Computed values

According to DFT (r2SCAN), the (310) surface of Si (space group Fd-3m) (18.1 Å slab, with a stepped cut in a cell of 10.18 × 10.18 Å at 115°) (remark: may be a surface state) has a depth of the highest occupied level below the vacuum level, smaller of 2 distinct values of 4.72 eV and a larger of the 2 distinct ionization energies of 4.94 eV.